DFT results

Al on Si's site in α-quartz SiO2 [P3221] (charge -1, C2 symmetry) was studied in RPBE at r2SCAN's lattice, where its mean Al–O distance (defect Al to 4 O neighbours) equals 1.746 Å.